Calculated properties

crystal; symmetry; system; experimental value; functional; remark; computed band gap [eV]
cesium thallium fluoride CsTlF₃; #225; -; -; HSE06@PBE; -; 3.28
magnesium metavanadate (MgV₂O₆); #12; (010)-oriented surface, 3.5 Å film; -; HSEsol; -; 4.11
sinoite (disilicon dinitride oxide); -; (010)-oriented surface, 5.5 Å film; -; PBEsol; -; 2.56
indium antimonide-I; -; -; band gap = 0.18 eV (zincblende, 298 K); B3PW91; doubtful: the run may have ended in a false, metastable or unconverged electronic or spin state; 0.00